Calculated properties

[GGA-PBEsol] hydroxylated α-cristobalite SiO2(101) (single silanols, 4.9 OH/nm²), band of the Si-O stretch of OH bonded to Al and Si (one mode per cell) at the reacting site after the step O-SiMe3* + Al2Me6 → O-Al2Me5* + SiMe4 (earlier: SiMe3(NMe2) binds at O-H and loses NMe2 as HNMe2), in-plane cell area of 1.6 nm² (remark: not checked against measurements; the product may have lower forms; rough, from few k-points): infrared intensity (per cell, summed over both in-plane directions) = 43 km/mol